Simulation summary

- Sr₂MnNbO₆ (space group C2/c, no. 15): r2SCAN+U volume per atom 12.6 A^3/atom
- BaBiO₂I (space group Cmcm, no. 63): r2SCAN meta-GGA bandgap (r2SCAN, SOC not included) 3.43 eV
- Cs₃NaU₃Se₈ (space group R3̄m, no. 166): r2SCAN+rVV10 shifted to the HSE06 gap real part of the refractive index at 589 nm with the electric field perpendicular to c 2.96, real part of the refractive index for E ∥ c at 589 nm 2.15
- Mg4RhIrGe2 (space group P-6m2): r2SCAN meta-GGA (remark: metallic, and in good metals electrons carry most of the heat) electronic thermal conductivity LσT at 300 K (Wiedemann–Franz) 61 W/(m·K), Pugh's ratio B/G 1.71, P-wave velocity V_P 5.35 km s⁻¹, transverse speed of sound 3.07 km s⁻¹, v_m 3.41 km s⁻¹, Debye temp. 392 K, theoretical minimum κ_L 0.96 W/(m·K)
- Nb2WSe4S2 (space group R3m): r2SCAN+rVV10 logarithmic volume derivative of the magnetic moment 0.77, bulk modulus under hydrostatic loading 38.7 GPa
- MgNiSn (space group Pnma, no. 62): r2SCAN meta-GGA main component V_zz of the EFG tensor at Mg 1.79 ×10²¹ V/m², η of the EFG at Mg 0.76, absolute value of eQV_zz/h at the magnesium nucleus 8.60 MHz, Mg NQR frequency ν_NQR (highest line) 2.37 MHz, main component V_zz of the EFG tensor at Ni 2.50 ×10²¹ V/m², η of the EFG at Ni 0.63
- C₄H₇O₃N (space group Pc, no. 7): r2SCAN + spin-orbit coupling magnitude of the valence-band spin splitting 1 meV, energy separation of the spin-split conduction bands 0.00 meV
- Ac₂ONF (space group P3m1, no. 156): r2SCAN meta-GGA shortest Ac–N distance 2.42 Å, shortest Ac–O distance 2.48 Å, shortest Ac–F distance 2.83 Å
- CH₃NH₃InI₃ (space group Pm, no. 6): r2SCAN+rVV10 main component V_zz of the EFG tensor at N 1.09 ×10²¹ V/m², η of the EFG at N 0.48, absolute value of eQV_zz/h at the nitrogen nucleus 0.539 MHz, N NQR frequency ν_NQR (highest line) 0.469 MHz, main component V_zz of the EFG tensor at In 2.57 ×10²¹ V/m², η of the EFG at In 0.00
- Li₂Nb₄O₁₁ (space group C2/m, no. 12): r2SCAN+rVV10 crystallographic density D_x 4.19 g/cc
- RbBaZnF₆ (space group Imma, no. 74): r2SCAN meta-GGA computed bandgap 0.34 eV
- CuAgAu6 (space group P4/mmm): r2SCAN meta-GGA absorptive part of the interband relative permittivity at 0.5 eV 68, absorptive part of the interband relative permittivity at 0.75 eV 17, absorptive part of the interband relative permittivity at 1 eV 6.8, absorptive part of the interband relative permittivity at 1.25 eV 3.4, absorptive part of the interband relative permittivity at 1.5 eV 1.9, absorptive part of the interband relative permittivity at 2 eV 2.9